zinc-blende aluminum phosphide (F-43m), Fe substituting for Al (Fe_Al) by DD-RSH-CAM => distance from the Fe atom to its nearest neighbour, P (charge 0) 2.40 Å, displacement of the Fe atom from the lattice site (charge 0) 0.02 Å, distance from the Fe atom to its nearest neighbour, P (charge -1) 2.42 Å, displacement of the Fe atom from the lattice site (charge -1) 0.01 Å